Computed values

The 18 Ga atoms in amorphous In-Ga-Zn oxide (In:Ga:Zn = 1:1:2) (defect-free, quenched sample 8) was studied in r2SCAN meta-GGA (remark: such values missed their lab check; a learned potential made the glass), where its mean size of the quadrupole coupling C_Q of ⁷¹Ga (over all) equals 13.8 MHz and its mean size of the quadrupole coupling C_Q of ⁷¹Ga (over the 16 bonded to 4 O) equals 14.1 MHz.
Within DD-RSH-CAM, the P_O defect in hafnium silicate in I4_1/amd (remark: a further charge may be stable; this method missed its lab check) is found to have a highest stable charge of 7 e.
a single Co adatom on 3%-biaxially-tensile-strained graphene was studied in transition-state theory on r2SCAN+rVV10 (remark: this method missed its lab check on barriers; assumes that the spin changes freely along the path; only a scale, as the barrier is under 3 kT), where its rate per path of hopping in the easiest direction (400 °C) equals 9.8e+11 s⁻¹.
monoclinic ZrO2 (P21/c) alloyed with Ba and Nb at 6.25% and 12.5% of the metal sites, respectively (fully relaxed Zr26Nb4Ba2O64 supercell, one special quasi-random structure) was studied in DFT (PBEsol) (remark: not checked against measurements), where its mean optical permittivity equals 5.50.
Within HSE06 on r2SCAN+rVV10 geometries, (Ca, Zr)-codoped w-AlN with Ca on 16.7% and Zr on 16.7% of cation sites (ε = -1% (biaxial), (0001) film, Al32Ca8Zr8N48 SQS supercell, collective wurtzite-to-wurtzite inversion via the layered-hexagonal geometry) is found to have a theoretical band gap (at the transition state) of 2.19 eV.
TiO2 in P42/mnm (rutile-type structure, in shear on (110) along [001], other stresses relaxed) was studied in DFT (PBEsol), where its true shear stress (at 1.4% shear strain) equals 1.67 GPa.
Within ωB97M-V/SMD//B3LYP-D4 with 12 explicit outer waters, aqueous-phase [Cu(C6H5O3)(H2O)2] (tetrahedral, singlet, ligand bound by 1 carbonyl O and 1 phenolic O; ligand, in any protonation state: maltolate) is found to have a total intrinsic atomic orbital charge on the outer waters of -0.14 e.
Within PBEsol on HSE06 geometries, the Zn_Y defect in bixbyite yttrium oxide (charge 0, spin 1/2, on the Y site with 6 O at a mean 2.28 Å, about C1 symmetry, nucleus: Y with 6 O at 2.25 to 2.29 Å, 2.26 Å from the atom with the most spin) (remark: a lower, rearranged state exists) is found to have a net spin on the atom (in its Voronoi cell) of -0.010 electrons.
Within DFT (PBEsol), the band of the bend of OH bonded to two Zn (the lower in wavenumber of 2 such; one mode per cell) at the reacting site before the step O-H* + O-SiH3* → (O)2SiH2* + H2 (earlier: SiH3(NiPr2) binds at O-H and loses NiPr2 as HNiPr2) on amorphous InGaZnO4 with a surface OH density of 6.9 nm⁻² (in-plane cell area of 1.2 nm²) (remark: not checked against measurements; one small patch, and a learned potential made the glass; less sure, as it couples to atoms that were held) is found to have an infrared intensity (per cell, field normal to the surface) of 2.5 km/mol.
Within HISS, interstitial O near the interface of amorphous HfO2 on amorphous InGaZn4O7 (0.1 Å into the amorphous InGaZn4O7 from interface 2, bonded to 2 O at charge +2, bonded to 1 Ga + 1 Hf + 1 Zn at charge -2) (remark: one site in one model; the glass itself may hold the carrier; the same calculation in HSE06 missed its lab check) is found to have a transition level above valence band of amorphous InGaZn4O7 (+2/+1) of 0.83 eV.
the gas-phase ion-pair formation e⁻ + SnCl2(PMe3) → SnCl(PMe3)⁺ + Cl⁻ + e⁻ was studied in CCSD(T)//ωB97X-D3(BJ) (remark: not checked against measurements), where its thermochemical threshold energy at 0 K equals 6.42 eV.
the ZrF3-OSi(OH)3 + OH⁻ reaction in water (Zr–O bond breaking, Zr silicate cluster model) (with 3 extra water molecules treated explicitly, 1 mol L⁻¹ etchant, via hydrolysis) was studied in r2SCAN-D4/SMD//B3LYP-D4 (remark: this method missed its lab check; the change with temperature is unreliable; the metal has fewer neighbors than in many solids, so may react far more easily than its film; the metal may hold too few waters; ωB97M-V's barriers on metals are below measured ones; forms with a further bridge, which can be much lower, were left out), where its log10 of the Eyring rate per bond in s⁻¹ (80 °C, 1 mol/L of etchant) equals 6.8.